bare anatase TiO2(101), Mo atom (bonded to O and 4 Cl, and to O of the surface) of intact adsorbed MoOCl4, coverage 0.86 per nm² by r2SCAN ΔSCF on r2SCAN+rVV10 geometries (remark: not checked against measurements; partly dissociated, with a bond stretched by over 18%; at best metastable, as a reacted form is lower; less sure for a transition metal in a compound) -> initial-state Mo 3d5/2 binding-energy shift referenced to Mo with one O and 4 Cl neighbors in gas-phase MoOCl₄ -0.19 eV
wurtzite ZnO(101̄0) face after fluorination to 11.9 F atoms per nm², Mo atom (bonded to 2 O and 2 Cl, and to O and F of the surface) of intact adsorbed MoO2Cl2, adsorption density 0.75 nm⁻² by r2SCAN ΔSCF on r2SCAN+rVV10 geometries (remark: not checked against measurements; the surface is metastable, as it has a lower form; partly dissociated, with a bond stretched by over 18%; at best metastable, as a reacted form is lower; a bond of the surface opens; functionals disagree widely; less sure for a transition metal in a compound) -> initial-state effect on the Mo 3d5/2 XPS shift from Mo bound to 2 O and 2 Cl in the free MoO₂Cl₂ molecule 1.48 eV